Simulation summary

At the r²SCAN+D3(BJ)-ATM level, Na2ThBr3Cl3 in #157 shows a formation energy from the elements of -2.22 eV atom⁻¹.
According to LAK, ZrTaNb2N4 in #25 (remark: doubtful: it includes the strain energy of another functional's geometry) has a formation energy from the elements of -1.26 eV atom⁻¹.
According to LAK, Sn2Si in #74 (remark: doubtful: it includes the strain energy of another functional's geometry) has a formation energy from the elements of 0.19 eV atom⁻¹.
According to r²SCAN, Hf3CN2 in #189 has a formation energy from the elements of -1.11 eV atom⁻¹.
According to GGA-PBEsol, CuZn2Al in #59 has a formation energy from the elements of -0.07 eV atom⁻¹.
At the GGA-PBEsol level, Ti3W3Ge2Si in #189 shows a formation energy from the elements of -0.44 eV atom⁻¹.
According to PET-MAD-S 1.6 (machine-learned potential), CdTlF6 in #2 (remark: doubtful: it includes the strain energy of another functional's geometry) has a formation energy from the elements of -1.84 eV atom⁻¹.
According to r²SCAN, LaIrCu in #74 has a formation energy from the elements of -0.50 eV atom⁻¹.
At the WC level, KIrF6 in #166 shows a formation energy from the elements of -1.92 eV atom⁻¹.
At the LDA level, NaAlS2 in #160 (remark: doubtful: it includes the strain energy of another functional's geometry) shows a formation energy from the elements of -1.32 eV atom⁻¹.
According to GGA-PBEsol, ordered InAs0.8Sb0.2 in #160 has a formation energy from the elements of -0.15 eV atom⁻¹.
At the PET-MAD-S 1.6 (machine-learned potential) level, Ca3ZnAg2 in #123 shows a formation energy from the elements of -0.27 eV atom⁻¹.
At the LDA level, As2TeSeCl2 in P-1 (remark: doubtful: it includes the strain energy of another functional's geometry) shows a formation energy from the elements of -0.38 eV atom⁻¹.
According to SevenNet-0 (machine-learned potential), EuPd2Pt2Ag in #44 has a formation energy from the elements of -0.48 eV atom⁻¹.
At the rev-vdW-DF2 level, Sc2GeTe in #166 shows a formation energy from the elements of -1.07 eV atom⁻¹.
At the PET-OMAD-S (machine-learned potential) level, ordered Ga0.625Al0.375N in #160 shows a formation energy from the elements of -0.93 eV atom⁻¹.
According to GGA-PBEsol, MgB2GeO6 in #148 has a formation energy from the elements of -2.35 eV atom⁻¹.
At the GGA-PBEsol level, Na2KPO4 in #121 shows a formation energy from the elements of -2.24 eV atom⁻¹.
According to HSE, In3NAsSb in P3m1 (remark: doubtful: it includes the strain energy of another functional's geometry) has a formation energy from the elements of 0.14 eV atom⁻¹.
At the r²SCAN level, ordered InAs0.75P0.25 in #8 shows a formation energy from the elements of -0.38 eV atom⁻¹.
At the r²SCAN level, ordered Na0.5Li0.5CuBr2 in #23 (remark: doubtful: it relaxed to a cell whose proportions differ from the given one's by over 8%) shows a formation energy from the elements of -1.09 eV atom⁻¹.
According to r²SCAN, ordered Cd0.2Hg0.8Te in #82 has a formation energy from the elements of -0.27 eV atom⁻¹.
According to PET-OMat-S (machine-learned potential), TaWMoN3 in R3 has a formation energy from the elements of -0.64 eV atom⁻¹.
According to r²SCAN, BaZnOS in #186 has a formation energy from the elements of -2.00 eV atom⁻¹.
According to PET-OMat-S (machine-learned potential), YCuBC in #129 has a formation energy from the elements of -0.39 eV atom⁻¹.
According to LDA, SrLi2Te2 in I4/mmm has a formation energy from the elements of -1.31 eV atom⁻¹.
At the LDA level, Au2InSi3 in P-4m2 shows a formation energy from the elements of 0.14 eV atom⁻¹.
At the PET-MAD-S 1.6+D3(BJ) (machine-learned potential) level, Fr3LuF6 in #87 shows a formation energy from the elements of -3.49 eV atom⁻¹.
According to r²SCAN, IrRhAl4 in C2/m has a formation energy from the elements of -0.83 eV atom⁻¹.
According to HSE, In4Co4BiSb3 in P-43m has a formation energy from the elements of 0.17 eV atom⁻¹.
According to vdW-DF-cx, NiNb in #11 has a formation energy from the elements of -0.19 eV atom⁻¹. Experimentally, NiNb (phase not stated) has a formation enthalpy of -45.2 kJ/mol.
At the LDA level, ZnMoSe4 in #13 (remark: doubtful: it includes the strain energy of another functional's geometry) shows a formation energy from the elements of -0.23 eV atom⁻¹.